Calculated properties

Zn substituting for Al (next to 8 Al, 1 Nb and 3 Ti) in TiNbAl6 (space group C2/m) (1 in 18) was studied in PET-OMat-S (machine-learned potential), where its ΔE_sub equals 0.36 eV.
Gallium incorporated on the tin sublattice (Ga_{Sn}) in stannite-type Cu2ZnSnS4 (on 1 of 4 sublattice sites) was studied in PET-OMat-S+D3(BJ) (machine-learned potential), where its ΔE_sub equals -0.75 eV.